Computed values

crystal, space group, case, functional, calculated band gap [eV], expt.
RuCoCuAl, P4mm, +2.25% shear strain between [001] and [110], HSE06 hybrid DFT, 0.00, -
orthorhombic AuYSrS3, No. 63, -, evGW0@r²SCAN, 2.72, -
cubic Co2Ir, No. 227, -, PBEsol+DMFT, 0.00, -
monoclinic AuAg2Sb4, No. 12, -, DFT (PBEsol), 0.00, -
cubic Ni7W, No. 225, -, PBEsol+DMFT, 0.00, -
monoclinic IrSi, No. 14, +1.2% biaxial strain in the (001) plane, BEEF-vdW, 0.00, -
monoclinic CdZnSr4O6, No. 12, at 2 GPa, r2SCAN meta-GGA, 1.28, -
Cd4ZnS5, I-4m2, -1.6% biaxial strain in the (001) plane, DFT (PBEsol), 1.10, -
trigonal Zn6Se5Te, No. 164, -, DFT-LDA, 0.00, -
orthorhombic Cl, No. 64, at 3 GPa, HSE06+D3, 4.19, -
tetragonal InCuCo, No. 107, at 8 GPa, WC, 0.00, -
hexagonal Cd5MgSe6, No. 189, -, HSE06 hybrid DFT, 1.28, -
W3Pd2, I4/mmm, +3% biaxial strain in the (110) plane, DFT (PBEsol), 0.00, -
trigonal SnY3Mg2, No. 164, on the lattice of Mg2Y3Al, HSE06 hybrid DFT, 0.00, -
tetragonal Ni2RuInC, No. 123, -, HSE06 hybrid DFT, 0.00, -
tetragonal SnIr2LaSi, No. 107, -, HSE06 hybrid DFT, 0.00, -
triclinic Ta4WCrZr2C8, No. 2, -1.5% biaxial strain in the (001) plane, HSE06 hybrid DFT, 0.00, -
tetragonal Ca2SrBaAs2O, No. 107, -, DSH, 1.62, -
monoclinic SbO2IF8, No. 14, at 8 GPa, r²SCAN+D3(BJ)-ATM, 3.41, -
rhombohedral Zn6BeSe7, No. 160, -, HSE06 hybrid DFT, 2.55, -
rhombohedral AlSiSbN4, No. 146, -, HSE06 hybrid DFT, 3.06, -
AsS, C2/c, at 4.5 GPa, HSE06+D3(BJ), 1.50, "AsS (realgar, P21/c) at ambient pressure: band gap 2.5 eV"
cubic Na3SbSe4, -, at 4.5 GPa, GW (G0W0@PBE), 1.75, -
rhombohedral Cd3Mg2S2Te3, No. 160, -, GW (G0W0@r²SCAN), 1.56, -